DFT results

Q: What does r²SCAN give for the (103) surface of LaNi2Si2 (I4/mmm)?
A: The adsorption energy of N by the try's functional is -1.26 eV.

Q: What does r²SCAN give for the (201) face of tetragonal Th4Rh4PbSn (P4/m)?
A: The adsorption energy of N by the try's functional is -1.19 eV.